Computed values

| compound | case | method | remark | result |
|---|---|---|---|---|
| B diffusion along the Σ19 (116)[1-10] symmetric tilt grain boundary in bcc Mo | - | RPBE | the same calculation in r2SCAN missed its lab check; may depend on the cell's width | Em of interstitial B along [331̄] 3.01 eV |
| intragranular diffusion of B in bulk Rh | - | DFT (PBEsol) | the same calculation in r2SCAN missed its lab check | diffusion barrier of interstitial B 2.31 eV |
| intergranular boron diffusion along the Σ3(112)[11̄0] symmetrical tilt boundary in fcc iridium | - | DFT (r2SCAN) | this method missed its lab check | Em of interstitial B along [11̄0] 1.07 eV; Em of interstitial B along [111̄] 3.59 eV |
| B diffusion along the coincidence interface of Rh(111) with bcc Ta(110) | matched at 6:5 surface cells, rotated by 19.5°, Ta strained by -0.4% and -2.4% | DFT (r2SCAN) | this method missed its lab check; an idealized interface | Em of interstitial B along [1̄01] 1.68 eV; Em of interstitial B along [12̄1] 1.74 eV |
| grain-boundary diffusion of B in the Σ9 (114)[11̄0] symmetric tilt boundary of bcc W | - | DFT (PBEsol) | the same calculation in r2SCAN missed its lab check | Em of interstitial B along [11̄0] 2.15 eV; Em of interstitial B along [221̄] 4.35 eV |